We ran AM05 on TiCu₅Au₄ (#12) (remark: doubtful: it includes the strain energy of another functional's geometry) and found that its formation energy from the elements is -0.10 eV/atom.
We ran PBEsol on Sn₃S₂Se (#15) and found that its formation energy from the elements is -0.45 eV/atom.
When LaTi₂B₂ (#139) is calculated with LDA, the formation energy from the elements is -0.11 eV/atom.
When Zn₃Sb₂ (trizinc diantimonide) (#164) is calculated with PBEsol, the formation energy from the elements is 0.07 eV/atom. In experiments on Zn3Sb2 (phase not stated), the formation enthalpy is -30.5 kJ/mol (298 K).
We ran r2SCAN on TiCu7 (Fm-3m) and found that its formation energy from the elements is 0.09 eV/atom.
When ZnMoN₂ (#156) is calculated with LDA (remark: doubtful: it includes the strain energy of another functional's geometry), the formation energy from the elements is -0.18 eV/atom.
When K₃AuS₂ (#155) is calculated with HSE06, the formation energy from the elements is -0.85 eV/atom.
We ran AM05 on W₂CrMn (#225) and found that its formation energy from the elements is 0.06 eV/atom.
We ran r2SCAN on Ta₄CoNi₃Si₄ (#25) and found that its formation energy from the elements is -0.26 eV/atom.
When Cr4AgZnSe8 (F-43m) is calculated with LDA, the formation energy from the elements is -0.37 eV/atom.
When Ta₃W₂Mo₃ (#44) is calculated with rMS-RPBEl (remark: doubtful: it includes the strain energy of another functional's geometry), the formation energy from the elements is -0.09 eV/atom.
When Mo₂FeGaN (#123) is calculated with PET-OMat-S (machine-learned potential), the formation energy from the elements is -0.21 eV/atom.
We ran r2SCAN on BaBiS₃ (#221) and found that its formation energy from the elements is -0.99 eV/atom.
When Sc₅CN₄ (#87) is calculated with WC (remark: doubtful: it includes the strain energy of another functional's geometry), the formation energy from the elements is -1.91 eV/atom.
When CdPb3S3Se (R3m) is calculated with PBEsol, the formation energy from the elements is -0.53 eV/atom.
When BeZnSi₂P₄ (#39) is calculated with WC (remark: doubtful: it includes the strain energy of another functional's geometry), the formation energy from the elements is -0.31 eV/atom.
We ran PET-OMat-S (machine-learned potential) on CoAu₂CuGe₂ (#71) and found that its formation energy from the elements is 0.04 eV/atom.
We ran LDA on Mn₂Co₃PtNi₂ (#25) (remark: doubtful: it includes the strain energy of another functional's geometry) and found that its formation energy from the elements is 0.13 eV/atom.
We ran vdW-DF-C09 on V₂Pb (#139) and found that its formation energy from the elements is 0.27 eV/atom.
When HfSi (hafnium monosilicide) (#225) is calculated with r2SCAN, the formation energy from the elements is -0.60 eV/atom. Experiment gives HfSi (Pnma) a formation enthalpy of -142 kJ/mol (298 K).
When Cd₂SeTe (#129) is calculated with rev-vdW-DF2, the formation energy from the elements is -0.36 eV/atom.
When Nb2CoSb (P21/m) is calculated with PBEsol, the formation energy from the elements is -0.15 eV/atom.
We ran PBEsol on V₄Ru₄Zn₃Cu (#107) and found that its formation energy from the elements is -0.23 eV/atom.
When V₁₁Ni (#71) is calculated with HSE06, the formation energy from the elements is -0.06 eV/atom.
When CdZn2HgSe3Te (Cm) (Cm order with 50% unlike pairs) is calculated with PET-OMat-S (machine-learned potential), the formation energy from the elements is -0.49 eV/atom.
When TaWCoAl6 (P2) is calculated with vdW-DF-cx (remark: doubtful: it includes the strain energy of another functional's geometry), the formation energy from the elements is -0.11 eV/atom.
We ran WC on Fe₆GaTl (#123) (remark: doubtful: it includes the strain energy of another functional's geometry) and found that its formation energy from the elements is 0.17 eV/atom.
When CaLaGa₄ (#216) is calculated with LDA, the formation energy from the elements is -0.54 eV/atom.
When YAuSTe (#166) is calculated with r2SCAN (remark: doubtful: it includes the strain energy of another functional's geometry), the formation energy from the elements is -1.28 eV/atom.
When half-Heusler TiNiGe (#216) is calculated with PBEsol, the formation energy from the elements is -0.74 eV/atom.
When ZrCu₂Ga (#194) is calculated with PBEsol, the formation energy from the elements is -0.36 eV/atom.
We ran r2SCAN on KCd₂Mg₂As₃ (#166) and found that its formation energy from the elements is -0.57 eV/atom.